[HSE06@PBE] Cs2PbCdCl6 in P4/mmm: computed VBM–CBM gap = 2.88 eV
[DFT (PBEsol)] Zr2TaNbN4 in Pmm2, Sb substituting for Nb, 1 in 4: substitution energy = 5.72 eV
[DFT-LDA] Nb in Im-3m, (110)-oriented surface, t_film = 11.5 Å: work function φ = 4.78 eV [measured: work function = 4.33 eV ((110) face, photoelectric)]
[PET-OMat-S (machine-learned potential)] Pd4Te7S in R3: volume per atom = 24.2 A^3/atom
[DFT (PBEsol)] VReB4 in P-6m2, (11-20)-oriented surface, t_film = 4.3 Å: mean nearest-neighbour distance = 1.843 Å, slab thickness d between the centres of the outermost atoms = 2.785 Å, min. internuclear distance = 1.664 Å
[PBE+D3(BJ)] 4H-PbI2, atomically thin sheet, 2-layer slab: E_vac − E_VBM = 6.24 eV
[DFT (PBEsol)] AuAg, slab cut parallel to the (11-20) plane, slab thickness ca. 9 Å, Miller indices {110} referred to the underlying cubic lattice: unit-cell edge length a = 4.959 Å, b = 4.990 Å, mean nearest-neighbour distance = 2.793 Å, thickness t measured between outermost atomic centres = 7.135 Å
[SevenNet-0 (machine-learned potential)] Al5N3As2 in I-4m2 (remark: doubtful: it relaxed to a cell whose proportions differ from the given one's by over 8%): formation energy = -0.78 eV atom⁻¹
[MACE-MPA-0 (machine-learned potential)] CuAuSn in I4/mmm: volume per atom = 18.9 A^3/atom
[r2SCAN meta-GGA] PdNi7Ge4Si4 in Pm, In atom occupying a Ge lattice site (InGe) (site 2 of 4), with 12.5% indium: density of states within about 0.4 eV of the Fermi energy = 0.285 states/eV per atom
[DFT (PBE)] CoFe in P-6m2, (11-20) surface, 3.6 Å film (remark: doubtful): magnetization M = 2.27 μB/atom
[DFT (PBE)] Zn4TeO3 in P-43m: ρ = 5.739 g/cm^3, mean nearest-neighbour distance = 2.140 Å, unit-cell edge length a = 5.020 Å, mean separation ⟨d⟩ between oxygen and its 4 closest neighbors = 2.090 Å
[TPSS] monoclinic HfO2 in P2_1/c, (001)-oriented surface, t_film = 10.3 Å: electron affinity χ = 3.02 eV [measured: HfO2 (phase not stated): electron affinity = 2.7 eV]
[DFT-LDA] BiSb3Te6 in Pm, atomically thin sheet, 2-layer slab: energy of cleavage = 0.30 J/m^2
[PET-OMat-S (machine-learned potential)] Ta3Nb3As5P in Cm: K0 = 173 GPa
[MACE-MPA-0 (machine-learned potential)] LuLaB8 in Pmc2_1: K0 = 185 GPa